First-principles data

Formula; Space group; System; Functional; Result
C; Fd-3m; Mo on C's site, charge 0, spin 1, about Td symmetry, nucleus: C with 4 C at 1.54 to 1.56 Å, 2.96 Å from the atom with the most spin, mean of 12 alike; HSE06; "isotropic HFCC for ¹³C -0.09 MHz; dipolar ¹³C hyperfine coupling constant T (A∥ = a_iso + 2T) 0.69 MHz; Voronoi spin population of the atom 0.003 electrons; p-projected spin magnetization within the atom's PAW sphere -0.001 electrons"
4H-silicon carbide; P6₃mc; Cᵢ–Ga_Si center, 4H polytype, charge 0, spin 1/2, on the quasi-cubic site of Si, about Cs symmetry, nucleus: C with 4 Si at 1.86 to 1.90 Å, 3.02 Å from the atom with the most spin, mean of 2 alike; PBEsol on HSE06 geometries; "isotropic HFCC for ¹³C 10.8 MHz; dipolar ¹³C hyperfine coupling constant T (A∥ = a_iso + 2T) 1.91 MHz; Voronoi spin population of the atom 0.018 electrons"